Calculations on Ni_4 cluster on the clean GaN(10-10) surface (lowest heaped or upright form) with r2SCAN+rVV10 yield a sum of the Hirshfeld spin moments of the cluster atoms of 3.6 μ_B.